Computed values

## monoclinic Cu2V2O7 [C2/m]
GGA-PBEsol results
bandwidth W of the frontier d states: 0.93 eV
t_max (frontier d bands): 0.168 eV
spread in frontier d-orbital energies εd: 0.00 eV

## tetragonal Cs6V2Br5F7 [P4/mmm], bands: r2scan
r²SCAN results
bandwidth W of the frontier d states: 1.22 eV
t_max (frontier d bands): 0.193 eV
spread in frontier d-orbital energies εd: 0.17 eV

## Ru2O5 [C2/c], bands: r2scan
r²SCAN results
bandwidth W of the frontier d states: 3.20 eV
t_max (frontier d bands): 0.560 eV
spread in frontier d-orbital energies εd: 0.32 eV

## Cs3Mo2Cl9 [P-3m1], bands: r2scan
r²SCAN results
bandwidth W of the frontier d states: 0.80 eV
t_max (frontier d bands): 0.160 eV
dimensionality of the strong-hopping network: 2
spread in frontier d-orbital energies εd: 0.01 eV

## VIBr2 [P-1], bands: r2scan
r²SCAN results
bandwidth W of the frontier d states: 0.69 eV
t_max (frontier d bands): 0.126 eV
dimensionality of the strong-hopping network: 2
spread in frontier d-orbital energies εd: 0.08 eV

## monoclinic TbCrO4 [P21/c], bands: r2scan
r²SCAN results
bandwidth W of the frontier d states: 0.63 eV
t_max (frontier d bands): 0.077 eV
dimensionality of the strong-hopping network: 3
spread in frontier d-orbital energies εd: 0.11 eV

## TcCl3 [C2/m]
GGA-PBEsol results
bandwidth W of the frontier d states: 4.77 eV
t_max (frontier d bands): 1.421 eV
spread in frontier d-orbital energies εd: 2.31 eV

## cubic perovskite KNiF3, bands: r2scan
r²SCAN results
bandwidth W of the frontier d states: 1.94 eV
t_max (frontier d bands): 0.320 eV
spread in frontier d-orbital energies εd: 0.00 eV

## monoclinic TiHCl2 [C2/m], bands: r2scan
r²SCAN results
bandwidth W of the frontier d states: 4.29 eV
t_max (frontier d bands): 1.328 eV
spread in frontier d-orbital energies εd: 1.99 eV

## spinel MgCr2O4, bands: r2scan
r²SCAN results
bandwidth W of the frontier d states: 1.88 eV
t_max (frontier d bands): 0.245 eV
spread in frontier d-orbital energies εd: 0.13 eV

## trigonal Li3FeF6 [P-31c], bands: r2scan
r²SCAN results
bandwidth W of the frontier d states: 2.63 eV
t_max (frontier d bands): 0.031 eV
spread in frontier d-orbital energies εd: 2.52 eV

## orthorhombic CuF2 [Pna21]
GGA-PBEsol results
bandwidth W of the frontier d states: 2.59 eV
t_max (frontier d bands): 0.308 eV
dimensionality of the strong-hopping network: 3
spread in frontier d-orbital energies εd: 1.20 eV